Simulation summary

InAl3AsPSb2 (#8)
functional: LAK
remark: doubtful: it includes the strain energy of another functional's geometry
E_mix (ref. InAl3As2Sb2 and InAl3P2Sb2, both Cm): 9.648 meV/atom